DFT results

CoSi2(111) without adsorbates, its outer trilayer consisting of one Co plane between two Si planes, Cl atom (in Cl2OW; bonded to W, and to Si and Co of the surface) of reacted WOCl4 (split into Cl2OW (on Co and Si), Cl (on Si) and Cl (on Co and Si)), adsorbed at an areal density of 0.91/nm² | r2SCAN+rVV10 (remark: other products may be lower) | bond length d(Cl-W): 2.62 angstrom | Cl–Si bond length to the surface: 2.39 angstrom | Cl–Co bond length to the surface: 2.40 angstrom | height h above the top non-H atom of the adsorbate-free slab: 1.8 angstrom